compound  symmetry  case  method  density of states within about 0.4 eV of the Fermi level [states/eV per atom]
Al3Hf3Nb2  P6_3/mcm, hexagonal  Sc(Nb) center, 12.5% Sc  GGA-PBEsol  0.774
N6TiZr5  P-6m2, hexagonal  -  TPSS  0.298
GePd2Pt2Si3  Pm, monoclinic  -  LDA+SOC  0.281
Al10MoW  P312, trigonal  Hg(Al) center (site 4 of 5), 1 in 30  GGA-PBEsol  0.206